First-principles data

Q: What does transition-state theory on optB88-vdW//r²SCAN+rVV10 give for bis(cyclopentadienyl)ruthenium adsorbed on hydroxylated wurtzite ZnO(0001), with 5.6 bridging OH per nm² (1.08 nm² cell, gas at 10 Pa) (remark: not checked against measurements; the polar slab has an unscreened field)?
A: The log₁₀ of the equilibrium fractional surface coverage of the undissociated molecule at 250 °C, reactions excluded is -5.3.